GeAsSe [Cmc21] by hybrid DFT (HSE06) -> theoretical least direct gap 1.65 eV
ordered SbOBr0.5Cl0.5 [Pm] by hybrid DFT (HSE06) -> theoretical least direct gap 3.12 eV